Simulation summary

Calculations on RuCl2(CO)3 adsorbed on Ru(0001) already carrying 15.7 Zn adatoms per square nanometre (1.59 nm² cell) with rev-vdW-DF2 (remark: it may split as it lands) yield a shortest interfacial Ru–Zn bond, adsorbate Ru to surface Zn of 2.75 Å, a shortest interfacial Cl–Zn bond, adsorbate Cl to surface Zn of 2.39 Å, a maximum Ru–C bond distance in the adsorbate of 1.95 Å, a maximum C–O bond distance in the adsorbate of 1.16 Å and a Ru–Cl bond distance in the adsorbate of 2.49 Å.